DFT results

1. gallium(III) nitride, (Ca_Ga + Al_Ga) complex, charge +1, spin 1, about C1 symmetry, nucleus: Ga with 4 N at 1.93 to 1.96 Å, 1.96 Å from the atom with the most spin: PBEsol on HSE06 geometries (remark: the isotropic part lacks core polarization) ⁶⁹Ga isotropic hyperfine coupling -28.5 MHz, anisotropic part (A∥ − a_iso)/2 of the ⁶⁹Ga hyperfine interaction 1.11 MHz